1. Ca2MgAs2 (space group Cmc21): r²SCAN+rVV10 spontaneous polarisation 13.2 μC/cm², switching energy barrier ΔE (upper limit) 71.4 meV atom⁻¹, upper limit on the depth of the polar energy well 71.4 meV atom⁻¹, upper bound on the ideal switching field 63.3 MV/cm, excess energy of the non-polar reference phase over the polar crystal 71.4 meV atom⁻¹
2. SrCaMgP$_{2}$ (space group Cmc2$_{1}$, No. 36): r²SCAN+rVV10 spontaneous polarisation 17.7 μC/cm², switching energy barrier ΔE (upper limit) 62.5 meV atom⁻¹, upper limit on the depth of the polar energy well 62.5 meV atom⁻¹, upper bound on the ideal switching field 38.2 MV/cm, excess energy of the non-polar reference phase over the polar crystal 62.5 meV atom⁻¹
3. MnIn$_{2}$SnO$_{6}$ (space group R3, No. 146): r²SCAN+U spontaneous polarisation 89.0 μC/cm², switching energy barrier ΔE (upper limit) 147 meV atom⁻¹, upper limit on the depth of the polar energy well 64.2 meV atom⁻¹, upper bound on the ideal switching field 72.2 MV/cm, excess energy of the non-polar reference phase over the polar crystal 64.2 meV atom⁻¹
4. Sr6Sc2Al4O15 (space group C2): r2SCAN spontaneous polarisation 5.9 μC/cm², switching energy barrier ΔE (upper limit) 13.8 meV atom⁻¹, upper limit on the depth of the polar energy well 13.8 meV atom⁻¹, upper bound on the ideal switching field 42.8 MV/cm, excess energy of the non-polar reference phase over the polar crystal 13.8 meV atom⁻¹
5. MgPtO3 (space group R3c): r2SCAN spontaneous polarisation 56.7 μC/cm², switching energy barrier ΔE (upper limit) 129 meV atom⁻¹, upper limit on the depth of the polar energy well 129 meV atom⁻¹, upper bound on the ideal switching field 54.8 MV/cm, excess energy of the non-polar reference phase over the polar crystal 129 meV atom⁻¹
6. Y$_{3}$InO$_{6}$ (space group Cmc2$_{1}$, No. 36): r2SCAN spontaneous polarisation 24.8 μC/cm², switching energy barrier ΔE (upper limit) 83.9 meV atom⁻¹, upper limit on the depth of the polar energy well 83.9 meV atom⁻¹, upper bound on the ideal switching field 130 MV/cm, excess energy of the non-polar reference phase over the polar crystal 83.9 meV atom⁻¹
7. Sr$_{2}$AgIrO$_{6}$ (space group P-1, No. 2): r2SCAN spontaneous polarisation 0.0 μC/cm²
8. Ca$_{2}$ZnMnO$_{5}$ (space group Cmc2$_{1}$, No. 36): r²SCAN+U spontaneous polarisation 60.5 μC/cm², switching energy barrier ΔE (upper limit) 27.8 meV atom⁻¹, upper limit on the depth of the polar energy well 10.5 meV atom⁻¹, upper bound on the ideal switching field 30.9 MV/cm, excess energy of the non-polar reference phase over the polar crystal 10.5 meV atom⁻¹
9. BaFe$_{2}$Nb$_{2}$O$_{9}$ (space group Fmm2, No. 42): r²SCAN+U spontaneous polarisation 9.4 μC/cm², switching energy barrier ΔE (upper limit) 0.1 meV atom⁻¹, upper limit on the depth of the polar energy well 0.1 meV atom⁻¹, excess energy of the non-polar reference phase over the polar crystal 0.1 meV atom⁻¹
10. MgVSiO$_{5}$ (space group P1, No. 1): r²SCAN+U spontaneous polarisation 46.6 μC/cm², switching energy barrier ΔE (upper limit) 6.3 meV atom⁻¹
11. VOF$_{3}$ (vanadium(V) oxyfluoride) (space group Cmc2$_{1}$, No. 36): r²SCAN+rVV10 spontaneous polarisation 77.2 μC/cm², switching energy barrier ΔE (upper limit) 57.5 meV atom⁻¹, upper limit on the depth of the polar energy well 57.5 meV atom⁻¹, upper bound on the ideal switching field 16.3 MV/cm, excess energy of the non-polar reference phase over the polar crystal 57.5 meV atom⁻¹
12. V$_{2}$O$_{5}$ (vanadium(V) oxide) (space group Cc, No. 9): r2SCAN spontaneous polarisation 63.5 μC/cm², switching energy barrier ΔE (upper limit) 71.8 meV atom⁻¹, upper limit on the depth of the polar energy well 71.8 meV atom⁻¹, upper bound on the ideal switching field 24.5 MV/cm, excess energy of the non-polar reference phase over the polar crystal 71.8 meV atom⁻¹
13. YZr$_{5}$O$_{12}$ (space group P1, No. 1): r2SCAN spontaneous polarisation 115 μC/cm², switching energy barrier ΔE (upper limit) 246 meV atom⁻¹, upper bound on the ideal switching field 110 MV/cm, excess energy of the non-polar reference phase over the polar crystal 137 meV atom⁻¹
14. rhombohedral cesium lead fluoride: r2SCAN spontaneous polarisation 2.2 μC/cm², switching energy barrier ΔE (upper limit) 4.8 meV atom⁻¹, upper limit on the depth of the polar energy well 4.8 meV atom⁻¹, upper bound on the ideal switching field 24.5 MV/cm, excess energy of the non-polar reference phase over the polar crystal 4.8 meV atom⁻¹
15. beta-lithium arsenate: r2SCAN spontaneous polarisation 91.9 μC/cm², switching energy barrier ΔE (upper limit) 128 meV atom⁻¹, upper limit on the depth of the polar energy well 128 meV atom⁻¹, upper bound on the ideal switching field 46.7 MV/cm, excess energy of the non-polar reference phase over the polar crystal 128 meV atom⁻¹
16. Sr$_{2}$AlSbSe$_{5}$ (space group Cmc2$_{1}$, No. 36): r²SCAN+rVV10 spontaneous polarisation 24.1 μC/cm², switching energy barrier ΔE (upper limit) 169 meV atom⁻¹, upper limit on the depth of the polar energy well 146 meV atom⁻¹, upper bound on the ideal switching field 109 MV/cm, excess energy of the non-polar reference phase over the polar crystal 146 meV atom⁻¹